First-principles data

Pt2Au3Ag2 (C2/m)
functional: HSE
density of states within about 0.2 eV of the Fermi level: 0.302 states/eV per atom

Ag2HgGeSe2Te2 (C2)
functional: HSE
lattice constant a: 8.848 Å
lattice constant b: 12.00 Å
lattice constant c: 6.217 Å
density: 6.329 g/cm³
mean distance to the nearest neighbour: 2.564 Å
mean distance from Ge to its 4 nearest neighbours: 2.494 Å

Bi2InSbTe6 (Imm2)
functional: r²SCAN
calculated band gap: 0.00 eV

cadmium(II) selenide (CdSe) (P4_2/mnm), (001) slab, film 8.6 angstroms in thickness
functional: HISS
ionization potential: 6.64 eV
measured: CdSe (wurtzite, P63mc): ionisation energy 6.62 eV (photothreshold)

RhPtCu6 (P4/mmm), Pd substituting for Rh, 1 in 4
functional: GGA-PBEsol
density of states within about 0.4 eV of the Fermi level: 0.651 states/eV per atom

Fe11Si (C2/m), Os incorporated on the Fe sublattice (site 1 of 5), substituted fraction x = 1/33
functional: r²SCAN
density of states within about 0.4 eV of the Fermi level: 0.609 states/eV per atom
spin polarisation near the Fermi level: -36.55 %
net spin moment of the cell: 83.34 μB
largest spin moment on one atom: 2.829 μB

Mo10B5C (Cmme), mid pair
functional: HSE
density of states within about 0.4 eV of the Fermi level: 0.439 states/eV per atom

ScMnPt2 (I4/mmm), (100) slab, film 6.1 angstroms in thickness
functional: r²SCAN
mean distance to the nearest neighbour: 2.711 Å
distance between the film's outermost nuclei: 4.635 Å
shortest distance between two atoms: 2.650 Å

RuRhCoAl (P3m1)
functional: r²SCAN
net moment: 0.71 μB per atom

CaHfS3 (Pnma), (100) surface, 3.5 Å film
functional: HSE
ionization potential: 5.73 eV

perovskite LaZrNO2, neutral O self-interstitial, relative to the pure elements, supercell of 40 atoms
functional: BEEF-vdW
remark: doubtful: it includes the strain energy of another functional's geometry
defect formation energy: -0.87 eV

Pd9AgSn2 (P4/mmm), neutral Sn vacancy, 24-atom cell
functional: GGA-PBEsol
density of states within about 0.4 eV of the Fermi level: 0.905 states/eV per atom